First-principles data

With DFT (LDA), we obtain for the (100) face of Pd₃Zr (space group I4/mmm) (5.9 Å thick) a work function φ of 4.6 eV.
Calculations on CoTi (space group Pm3̄m) with PBEsol+DMFT yield a largest paramagnetic-state d-shell local moment at long times of 0.431 μB and a largest instantaneous d-electron local moment of 1.626 μB.
Calculations on B₂FeLaPt (space group F222) with BEEF-vdW yield a volume of 15 Å³ per atom.
With vdW-DF-cx, we obtain for Sr2MgPt4Ga3 (space group P-4m2) a near-Fermi-level density of states (DOS, window half-width ≈ 0.4 eV) of 0.458 states/eV per atom.
With mBEEF, we obtain for the (010) face of Be₂MgTe₃ (space group Cc) (18.9 Å thick) an E_vac − E_VBM of 5.7 eV.
Calculations on the (100) surface of Ga2Al3As3Sb2 (space group Imm2) (6.2 Å film) with DFT (LDA) (remark: doubtful: it includes the strain energy of another functional's geometry) yield a surface energy of 0.8 J/m².
With DFT-r2SCAN, we obtain for Mo substituting for V in Nb2V3Rh (space group P63/mmc) (16.7% Mo) a near-Fermi-level density of states (DOS, window half-width ≈ 0.4 eV) of 0.995 states/eV per atom.
Calculations on the (100) surface of AcHO2 (space group P21) (8.5 Å film) with DFT-r2SCAN yield a surface energy of 0.6 J/m².